First-principles data

* gaseous SiI3N(CH3)2: PBE0-D3(BJ) nearest-neighbor C-H distance 1.090 Å, maximum C-H bond length 1.10 Å, d_C-N 1.45 Å, d_Si-N 1.70 Å, nearest-neighbor Si-I distance 2.440 Å, maximum Si-I bond length 2.46 Å
* Ru(0001) fully covered with fcc-site H, O atom (bonded to 3 Ru of the surface) of adsorbed atomic O, surface concentration Γ = 0.99 nm⁻²: r²SCAN on r²SCAN+rVV10 geometries (remark: at best metastable, as a reacted form is lower; a bond of the surface opens) O Bader charge (ground state) -0.80 e, Bader charge of O with the core hole (hole charge included) -0.63 e, core-hole-induced increase in the adsorbate's Bader electron count (overestimates CT) 0.83